Simulation summary

the orthorhombic Y<sub>3</sub>Ag<sub>2</sub>Al<sub>3</sub>(100) surface (Cmcm) (outermost layer Y<sub>3</sub>Ag<sub>2</sub>Al<sub>3</sub>, subsurface Y<sub>3</sub>Ag<sub>2</sub>Al<sub>3</sub>) was studied in r2SCAN, where its out-of-plane displacement of outer yttrium atoms (positive away from the slab centre) equals -0.12 Å and its out-of-plane displacement of outer silver atoms (positive away from the slab centre) equals -0.04 Å. Interstitial H (H<sub>i</sub>) in orthorhombic MgSiP<sub>2</sub> (magnesium silicon phosphide) (Pna2<sub>1</sub>) (in the growth regime where the defect forms most readily) was studied in r²SCAN with HSE06 band edges, where its formation energy (E<sub>F</sub> = E<sub>g</sub>/2) equals 1.48 eV. Within r2SCAN, the (010) facet of orthorhombic LaTaON<sub>2</sub> (lanthanum tantalum oxynitride) (Fmmm) (outermost layer O, subsurface Ta<sub>2</sub>N<sub>2</sub>, from the bulk band edges) is found to have an IP of 5.25 eV. Within r²SCAN with HSE06 band edges, a Mg substitutional on In (MgIn) in monoclinic Cu<sub>2</sub>In<sub>2</sub>TeS<sub>3</sub> (C2) is found to have a charge-state transition level (-1/0) referenced to the VBM of 0.04 eV and a charge-state transition level (-1/0) under the CBM of 1.00 eV. the tetragonal Mg<sub>5</sub>Zn(100) surface (P4/mmm) (outermost layer 2 Mg (out of 3 Mg), subsurface Mg<sub>2</sub>Zn) was studied in r2SCAN, where its E<sub>vac</sub> − E<sub>F</sub> equals 3.69 eV. Sr on the Y site (SrY) in orthorhombic Sr<sub>2</sub>YAlTe<sub>5</sub> (Cmc2<sub>1</sub>) was studied in HSE06 (remark: further charges may be stable), where its charge-state transition level (-1/0) referenced to the VBM equals 0.04 eV and its charge-state transition level (-1/0) under the CBM equals 1.73 eV. Paired Mn-on-Si and Si-on-Mn antisites in tetragonal Co<sub>2</sub>MnSi (P4/mmm) (charge: 0) was studied in r2SCAN, where its formation energy of a close antisite pair equals 0.03 eV. F on Se's site in Cd4Te3Se (Pmm2) was studied in r²SCAN+rVV10 with HSE06 band edges, where its zero-phonon line for hole capture in charge state -1 equals 0.83 eV, its lattice relaxation energy for hole capture by the -1 charge state equals 0.37 eV, its mean energy of the phonons coupled to hole capture by a centre of charge -1 equals 15 meV, its lower bound on the HR factor for hole capture at charge -1 equals 24.9, its classical energy barrier for hole capture by multiphonon emission at charge -1 equals 0.14 eV and its emission peak energy for radiative hole capture in charge state -1 equals 0.46 eV. Within r²SCAN with HSE06 band edges, β-magnesium sulphate (remark: only lower bounds) is found to have a p-type doping limit above the VBM of 1.25 eV. The (102) surface of Zr2CuZn3 (Pmm2) (ending in 2 Zn over Zr) was studied in r2SCAN, where its E<sub>vac</sub> − E<sub>F</sub> equals 4.08 eV. The random-alloy phase of CaV<sub>x</sub>Ti<sub>1−x</sub>O<sub>3</sub> (x = 0.375) (Pnma) was studied in r²SCAN+U, where its average sphere-integrated spin moment magnitude per V atom equals 0.76 μB. Within r²SCAN with HSE06 band edges, a Co substitutional on Zn (CoZn) in LiNbO3-type zinc metatitanate (R3c) (remark: further charges may be stable) is found to have an emission bandwidth at 300 K for electron capture by a center of charge +2 of 0.52 eV. Within r²SCAN+rVV10 with HSE06 band edges, a S-site vacancy (VS) in hexagonal MoS<sub>2</sub> (molybdenum disulphide) (P6<sub>3</sub>/mmc) (remark: The perfect crystal gains by a distortion that a defect or a carrier set off in another calculation, so it is probably unstable at 0 K, and these numbers are for the undistorted form) is found to have a zero-phonon line for hole capture in charge state -1 of 1.36 eV, a lattice relaxation energy for hole capture by the -1 charge state of 0.07 eV, an emission peak energy for radiative hole capture in charge state -1 of 1.29 eV and a free-to-bound emission linewidth at 300 K (hole capture in charge state -1) of 0.14 eV. Within r2SCAN, the monoclinic EuGa(100) surface (C2/m) (outermost layer Eu, subsurface Eu and 2 Ga) is found to have a mean tensile surface stress (τ<sub>11</sub> + τ<sub>22</sub>)/2 of 0.4 N/m. C on the Al site (CAl) in hexagonal Al<sub>5</sub>C<sub>3</sub>N (P6<sub>3</sub>/mmc) (Wyckoff 4f, x = 1/3, y = 2/3, z = 0.05, chemical potentials most favourable to this defect) was studied in r²SCAN with HSE06 band edges (remark: further charges may be stable), where its formation energy (E<sub>F</sub> = E<sub>g</sub>/2) equals 2.81 eV. Within HSE06, the (310) surface of CrF4 (C2/c) (ending in F over half a plane of F, F, half a plane of F, F, F, Cr2F, 2 F, half a plane of F, F, 2 Cr, 3 F, half a plane of F and F, from the bulk band edges) is found to have an E<sub>vac</sub> − E<sub>CBM</sub> of 7.62 eV.